Compound & Space group & Case & Method & Remark & Result \\
\hline
Fe3CoPdIr & P3m1 & - & DFT (PBEsol) & doubtful & magnetocrystalline anisotropy (positive for an easy axis) -0.289 meV/atom; magnetocrystalline anisotropy per volume (positive for an easy axis) -3.718 MJ/m³ \\
AgCu2S2O10 & C2/m & - & DFT (r2SCAN) & - & shortest distance from S to its first shell of neighbours 1.455 Å; longest distance from S to its first shell of neighbours 1.496 Å \\
K2SI3Br3 & Fmm2 & +2.4% biaxial strain in the (001) plane & PBEsol+D3 & doubtful & hole mass (harmonic mean over directions) 0.825 m_e \\
CaLu3Se4 & Cmmm & on the lattice of CaLa3Se4 & DFT (r2SCAN) & - & elastic Debye temperature 163.8 K \\